gaseous S(O)H2, name: dihydridooxosulfur / r2SCAN-D4//ωB97X-D3(BJ) (remark: not checked against measurements) / AIE: 9.88 eV / adiabatic electron affinity (optimised anion fragmented but still loosely held together): 0.88 eV / vertical photodetachment energy of the anion (loosely associated fragments): 3.15 eV
H-passivated In0.5Ga0.5P(001) with a 2×2 reconstruction, reaction In(CH3)3(g) + H* → In(CH3)2* + CH4(g) (exchange with a surface group; the molecule's C atom bonds to the surface group's H atom, and the rest of the molecule stays on the surface) at a surface P atom, dimers with one H each, 1.28 nm² simulation cell / transition-state theory on HSE06-D3(BJ)//r2SCAN+rVV10 (remark: not checked against measurements; one random arrangement of the alloy) / log10 of the reaction rate per free site in s⁻¹ from the gas at 1 Torr and 400 °C: 2.5 / log10 of the reaction rate per free site in s⁻¹ from the gas at 1 Torr and 550 °C: 2.1 / log10 of the reaction rate per free site in s⁻¹ from the gas at 1 Torr and 700 °C: 1.8 / log k (base 10, s⁻¹) referenced to the adsorbed state, T = 400 °C: 6.3 / log k (base 10, s⁻¹) referenced to the adsorbed state, T = 550 °C: 7.5 / log k (base 10, s⁻¹) referenced to the adsorbed state, T = 700 °C: 8.2
GaCl2⁺ + OH + 2e⁻ channel in electron ionization of gas-phase GaCl2(OH) / ωB97M-V//ωB97X-D3(BJ) (remark: not checked against measurements) / Eth (thermochemical, 0 K): 12.31 eV
Cu2O (space group Pn-3m), interstitial Fe / DD-RSH-CAM (remark: the guest may have taken a host atom's site; this charge state isn't settled) / nearest-neighbour distance dNN of Fe (neighbour: O), charge +2: 1.88 Å
FeSi-type BeAu, DFT-r2SCAN optimised crystal structure / DFT-HSE06 / resistivity–mean free path product, constant-λ approximation: 13.9 ×10⁻¹⁶ Ω m²
the reaction CH3C(O)CC(CH3)O* → CH3CCC(CH3)O* + O* on Al/Rh-terminated RhAl(110) / rev-vdW-DF2 / breaking C-O bond distance at the TS: 1.73 Å / magnitude of the imaginary vibrational wavenumber at the saddle point, slab kept rigid: 301 cm^-1 / net Bader charge on the adsorbate in the activated complex: -2.26 e / ZPVE correction to the forward barrier height: -0.06 eV
amorphous InGaZnO_x (In/Ga/Zn molar ratio 5/1/6), Ga atom (neighbours O at 1.80, 1.82 and 1.86 Å; nearest metal Zn at 3.03 Å; 1.72 Å from the defect) with the most spin in its sphere at an O vacancy (charge +1; the missing O was bonded to 1 In, 1 Ga and 2 Zn; nearest metals Ga at 1.7 Å, Zn at 1.8 Å, Zn at 2.0 Å, In at 2.6 Å and Zn at 3.3 Å) / LAK on r2SCAN geometries (remark: a learned potential made the glass; this form is never the stable one in HSE06) / l = 0 component of the spin population in the atom's PAW augmentation sphere: 0.031 electrons / l = 1 projected spin population in the atom's PAW augmentation sphere: 0.063 electrons / d-projected spin population within the atomic PAW sphere: 0.013 electrons
free-standing (011) slab of monoclinic (P21/c) HfO2 with 8 cation layers, 2 H2O(ads) per side per cell, cell area 37 Å² / r2SCAN+rVV10 (remark: not checked against measurements; sensitive to the arrangement of H; the k-mesh can miss a band edge) / electron affinity (EA) based on the bulk conduction band edge, averaged over the top and bottom surfaces: 2.23 eV